Compound, Symmetry, Functional, Result
Ca3Zn4Ga2, C2/m, DFT-r2SCAN, elastic constant (C44) 42.7 GPa; elastic constant (C55) 25.7 GPa; elastic constant (C66) 42.6 GPa; elastic constant (C15) -16.7 GPa; elastic constant (C25) 0.5 GPa; elastic constant (C35) -17.8 GPa
ordered Y2BiTe0.5Se0.5, P2/m, r2SCAN+rVV10, elastic constant (C44) 57.5 GPa; elastic constant (C55) 57.2 GPa; elastic constant (C66) 41.3 GPa; elastic constant (C15) -23.6 GPa; elastic constant (C25) 23.1 GPa; elastic constant (C35) 0.4 GPa
LuOs2Al10, Cmcm, DFT-r2SCAN, elastic constant (C44) 80.1 GPa; elastic constant (C55) 71.5 GPa; elastic constant (C66) 57.6 GPa
Y2OI3, C2/m, r2SCAN+rVV10, elastic constant (C46) -1.7 GPa
BaCoS2, P-1, DFT-r2SCAN, elastic constant (C45) 0.2 GPa; elastic constant (C46) 0.1 GPa; elastic constant (C56) -0.4 GPa
ordered W0.5Mo0.5Pt, Pmm2, DFT-r2SCAN, elastic constant (C11) 575 GPa; elastic constant (C12) 163 GPa; elastic constant (C13) 188 GPa; elastic constant (C22) 610 GPa; elastic constant (C23) 191 GPa; elastic constant (C33) 519 GPa
KCuZrS3, Cmcm, DFT-r2SCAN, elastic constant (C11) 125 GPa; elastic constant (C12) 19.2 GPa; elastic constant (C13) 18.0 GPa; elastic constant (C22) 51.1 GPa; elastic constant (C23) 16.8 GPa; elastic constant (C33) 149 GPa
Cu6Zn3Sn3Se4S8, Cm, DFT-r2SCAN, elastic constant (C44) 41.4 GPa; elastic constant (C55) 40.5 GPa; elastic constant (C66) 17.2 GPa; elastic constant (C15) 0.0 GPa; elastic constant (C25) 0.0 GPa; elastic constant (C35) -0.2 GPa